At the CCSD(T) (Psi4, basis: cc-pV(T+d)Z) level, the insertion of GaCl into H3Si-SiH3 shows an ET − ES of the attacking species of 349.22 kJ mol⁻¹.
According to HSE06, H hop via O–Si⁴⁺–O in a-SiO₂ (model A, site 40, θ(Si–O–Si) = 128°, 128°, q = +1) has an energy of formation relative to the atom in the silicon crystal and an identically charged host of -5.29 eV, a reaction energy of the hop of 0.570 eV and a migration barrier height ΔEm of 1.91 eV.
At the r²SCAN level, a Σ11(332) Cu grain boundary with O segregated to interstitial site 1 shows a grain boundary excess volume of 0.326 Å and an area-specific resistance of 0.49 fΩ m².
At the HSE06 with spin–orbit coupling level, the Sb dopant occupying Si site 1 in layer 3 of an amorphous Ti₀.₅₀(Si,Ge)0.50 contact to Si₀.₅Ge₀.₅ (2 Ge and 2 Si nearest neighbors, sample 1) shows an impurity segregation energy from the bulk of -0.5 eV and an n-SBH change of -0.648 eV.
At the HSE06 level, the Li jump along the 143° Si(II)–O–Si(II) linkage (no. 15) in Si(001)/SiO₂ interface model B with total charge +1 shows an energy of formation relative to the atom in the silicon crystal and an identically charged host of -2.81 eV, a reaction energy of the hop of -0.100 eV and a migration barrier height ΔEm of 0.0200 eV.
According to MP2 (PySCF, basis: jun-cc-pV(Q+d)Z), Al(CH₃) insertion into H₃C-SiH₃ has a product energy relative to separated reactants of -116.64 kJ mol⁻¹.
At the r2SCAN (VASP, on a learned potential's structure, cutoff ev: 450, grain ang: 14, mesh ang: 48, relaxed ang: 9) level, a Σ5(210) grain boundary in Cu with C in hole 1 and C in hole 2 shows an E_seg per defect of -1.32 eV and a grain-boundary energy γGB of -1.96 J/m².
According to r2SCAN (our DFT code, on a learned potential's structure, mesh ang: 32), a Σ = 13 (134) boundary in molybdenum modeled in a cell enlarged 2-fold with an atom missing from the crowded site has an E_seg per defect of -0.215 eV and a grain-boundary energy γGB of 2.879 J/m².